B3LYP-D4/C-PCM gives the second transition state in the aqueous cleavage of the Si-C bond of Si(OH)F2-CH2SiH3 (a cluster model of SiC or SiCO) by two HF (3 further explicit waters, etchant at 1 mol/L, its parts already together, associative path; at this point: Si-F forms and H transfer) a Si-C bond distance (bond to the leaving group) of 1.887 Å, a magnitude of the imaginary vibrational frequency of 223 cm-1, a forming Si–F bond distance of 2.110 Å and an angle of the bond being formed to the leaving-group bond of 179 °. ωB97X-D3(BJ) predicts that the transition state of the gas-phase ligand exchange Si(CH3)3(N(CH3)2) + SiCl(CH3)3 → SiCl(CH3)2(N(CH3)2) + Si(CH3)4 (reaction step 2 of 2 on the singlet potential energy surface) has a Si-C internuclear distance for the bond formed in going from reactants to products of 1.91 Å and a bond order (Mayer) of the Si–C bond formed on going from reactants to products of 0.95. B3LYP-D4/C-PCM predicts that the second intermediate in the aqueous cleavage of the Si-C bond of SiF3-CH2SiH3 (a cluster model of SiC or SiCO) by water (helped by ethylenediamine) (3 further explicit waters, etchant at 1 mol/L, associative path; at this point: adduct) has a Si-C bond distance (bond to the leaving group) of 1.942 Å.